With vdW-DF-C09, we obtain for Ga3P2Sb [P3m1] an electronic DOS in a window of about ±0.2 eV centered on the Fermi energy of 0.029 states/eV per atom.
Calculations on a neutral tantalum-site vacancy (V(Ta)) in TaSnS2 [P63/mmc] (supercell size: 32 atoms) with PBE yield an electronic DOS in a window of about ±0.4 eV centered on the Fermi energy of 0.398 states/eV per atom.